We ran HSE on ordered Ge1.5Si1.5N4 [R3, #146] (-1.5% isotropic strain within the (0001) plane) and found that its calculated smallest direct gap is 4.970 eV.
We ran r2SCAN+D3(BJ) on C2H6Mg [P21/c, #14] and found that its volume is 8.3 Å³/atom.